{"compound": "AuIn", "space_group": "Pnma, No. 62", "system": "uniaxial ε_[100] = +3.6%, ε_⊥ = 0", "method": "PBEsol", "density of states within about 0.2 eV of the Fermi energy [states/eV per atom]": 0.314, "uniaxial stress σ (positive in tension) [GPa]": 3.542}
{"compound": "Mg3Ga2O6", "space_group": "R3m, No. 160", "method": "MACE-MPA-0 (machine-learned potential)", "VRH shear modulus G [GPa]": 45.58, "Young's modulus E in the Hill approximation [GPa]": 123.6, "elastic constant C11 [GPa]": 205.8, "elastic constant C12 [GPa]": 137.8, "elastic constant C13 [GPa]": 89.68, "elastic constant C33 [GPa]": 243.0}
{"compound": "PtNi3", "space_group": "I4/mmm", "system": "spins ferromagnetic", "method": "r2SCAN", "heat of formation [eV per atom]": -0.09}
{"compound": "CuInSn2O6", "space_group": "R3, No. 146", "system": "-1.5% uniaxial strain parallel to [0001]", "method": "LDA", "density of states within about 0.2 eV of the Fermi energy [states/eV per atom]": 0.735}
{"compound": "IrPt", "space_group": "I4_1/amd, No. 141", "method": "PBEsol", "cell volume per atom [Å^3/atom]": 14.5}
{"compound": "Co4NiCu5", "space_group": "Cm, No. 8", "system": "+2.4% (100) biaxial strain", "method": "PBEsol", "lattice constant a [Å]": 8.966, "length of lattice vector b [Å]": 2.509, "unit-cell parameter c [Å]": 9.929, "mass density [g/cm³]": 9.106, "mean nearest-neighbour distance [Å]": 2.413, "distance from nickel to the closest atom in its first coordination shell [Å]": 2.421}
{"compound": "niobium(II) sulfide (NbS)", "space_group": "I4_1md, No. 109", "method": "MACE-MPA-0 (machine-learned potential)", "K_0 [GPa]": 282}
{"compound": "SrBiFeSnO6", "space_group": "R3", "method": "PBEsol", "remark": "not the ground state", "net magnetic moment μ [Bohr magnetons per atom]": 0.50}
{"compound": "C6H10INPbS2", "space_group": "P-1, No. 2", "method": "vdW-DF3-opt1", "remark": "doubtful", "average electron effective mass [m_e]": 1.90}
{"compound": "SrIrRhO6", "space_group": "P-31c", "method": "PBEsol", "cell volume per atom [Å^3/atom]": 13.7}
{"compound": "ZrPt2SSe5", "space_group": "Cm", "method": "PET-OMAD-S+D3(BJ) (machine-learned potential)", "remark": "doubtful: it relaxed to a cell whose proportions differ from the given one's by over 8%; without LO-TO splitting", "maximum zone-center phonon frequency (no LO-TO splitting) [1/cm]": 329}
{"compound": "InGa2Sc3N6", "space_group": "Amm2, No. 38", "system": "+2% biaxial strain in (001), no Poisson relaxation", "method": "HSE06", "calculated minimum direct band gap [eV]": 1.150}
{"compound": "RaSnCl6", "space_group": "R-3, No. 148", "method": "PET-MAD-S 1.6+D3(BJ) (machine-learned potential)", "K_0 [GPa]": 24}
{"compound": "MnCo2Al3", "space_group": "P4/mmm, No. 123", "method": "PBEsol", "elastic constant C13 [GPa]": 132.1, "elastic constant C33 [GPa]": 221.0, "elastic constant C44 [GPa]": 149.9, "largest local spin magnetic moment μ_spin [μB]": 1.945, "MAE per atom (> 0 for easy axis) [meV per atom]": 0.061, "magneto-crystalline anisotropy energy (MAE) per volume (positive values favour an easy axis) [MJ/m³]": 0.841}
{"compound": "ordered PbSr0.5Ca0.5Se2", "space_group": "P2/m, No. 10", "method": "PET-MAD-S 1.6 (machine-learned potential)", "lowest zone-center optical phonon frequency (negative if imaginary) [1/cm]": 41.67}
{"compound": "BaSrSbI", "space_group": "R3m", "method": "DSH", "calculated E_g [eV]": 2.15}